DFT results

According to r2SCAN+rVV10, CaSn3PbS5 (Imm2, #44) has a heat of formation of -0.94 eV per atom.

According to PET-OMAD-S (machine-learned potential), V3RuN (Pm-3m, #221) has a heat of formation of -0.66 eV per atom.

According to optB88-vdW, ordered MoS1.25Se0.75 (Cm, #8) (remark: doubtful: it includes the strain energy of another functional's geometry) has a heat of formation of -0.91 eV per atom.

According to DFT-PBEsol, LiInS2 (P3m1, #156) has a heat of formation of -0.91 eV per atom.

At the DFT-HSE06 level, Ca2Ag (I4/mcm, #140) shows a heat of formation of -0.20 eV per atom.

At the DFT-r2SCAN level, LiPbSb (F-43m, #216) shows a heat of formation of -0.25 eV per atom.

According to DFT-r2SCAN, Hf5ScRu4Ga2 (I4/mmm, #139) has a heat of formation of -0.69 eV per atom.

According to MACE-MPA-0+D3(BJ) (machine-learned potential), Bi4Te4SeS (P2/m, #10) has a heat of formation of -0.34 eV per atom.